First-principles data

| formula | symmetry | case | theory | remark | calculated min. direct gap [eV] |
|---|---|---|---|---|---|
| tetragonal strontium tin titanium oxide (Sr2SnTiO6) | P4/mmm, No. 123 | - | DFT (PBE) | - | 3.096 |
| tetragonal PbTiO3 | P4mm | +2.4% uniaxial strain along [001] | GW (G0W0 from PBE) | - | 4.474 |
| rhombohedral K2CaC2O6 | R-3m, No. 166 | - | HSE06@PBE | - | 6.501 |
| orthorhombic tungsten molybdenum oxide (WMoO6) | Amm2, No. 38 | [010] axis strained uniaxially by +3% | GW (G0W0 from PBE) | - | 2.914 |
| rhombohedral Ge9Si | R3m, No. 160 | - | GFN1-xTB (tight binding) | doubtful: the gap is so narrow that the bands may be crossed or inverted | 0.058 |
| orthorhombic strontium zirconium lead oxide (Sr2ZrPbO6) | Amm2, No. 38 | - | PBEsol0 | - | 3.388 |
| tetragonal CsPbBr2I | P4/mmm, No. 123 | -0.8% (100) biaxial strain | DFT (PBEsol) | - | 1.211 |
| trigonal indium aluminum nitride (InAl3N4) | P3m1, No. 156 | -2% (0001) biaxial strain | DFT (PBEsol) | - | 0.969 |